First-principles data

When NaCl-type strontium selenide is calculated with DFT (LDA), the electron effective mass is 0.37 electron masses.

When GaAl2P2N (space group I-4m2) is calculated with rSCAN, the electron effective mass is 0.16 electron masses.

We ran revPBE on cesium hexafluorobromate (CsBrF₆) (space group R3̄) (remark: doubtful) and found that its electron effective mass is 3.28 electron masses.

We ran WC on wurtzite boron phosphide (at 8 GPa) and found that its electron effective mass is 0.33 electron masses. Experimentally, BP (zincblende, F-43m) at ambient pressure has an electron mass of 0.67 m_e (300 K).